Calculated properties

Compound	Case	Method	Remark	Quadrupole coupling C_Q of ¹¹⁵In [MHz]	Field-gradient asymmetry η
InGaZnO4 (amorphous)	In atom (bonded to 5 O; 2.73 Å from the defect) at interstitial H (charge -1; as a hydroxyl; nearest metals Ga at 2.4 Å, In at 2.5 Å, In at 2.7 Å, In at 2.9 Å and In at 3.1 Å)	DFT (r2SCAN)	such values missed their lab check, which had only other elements; a learned potential made the glass; metals trap two of the electrons, and in HSE06 such forms are almost never as stable as charge +1; includes a lasting rearrangement of the glass	331	0.22
In2O3 (amorphous)	In atom (bonded to 5 O at 2.02 to 2.47 Å), non-defective cell, melt-quench realization 2	DFT (r2SCAN)	such values missed their lab check, which had only other elements; a learned potential made the glass	-388	0.69